CaPdPtAl2 (P4/nmm, tetragonal)
functional: DFT (r2SCAN)
heat of formation: -1.0 eV/atom

TiTaNiAu (P4mm)
functional: DFT (r2SCAN)
elastic shear modulus: 81.2 GPa
E-modulus: 213 GPa
Poisson's coefficient ν: 0.31
crystal density: 13 g/cm3
bulk modulus under hydrostatic loading: 189 GPa
A^U: 0.56

K2SiH2F4 (C2/m, monoclinic)
functional: DFT (r2SCAN)
avg. Bader vol. (K): 18.5 Å^3
avg. Bader vol. (Si): 2.9 Å^3
avg. Bader vol. (H): 10.4 Å^3
avg. Bader vol. (F): 14.3 Å^3

CsSbH2Cl8 (P-1, triclinic)
functional: hybrid DFT (HSE06)
computed E_g^dir: 3.56 eV
computed electronic band gap E_g with SOC included: 3.40 eV
computed minimum vertical band gap in the presence of SOC: 3.55 eV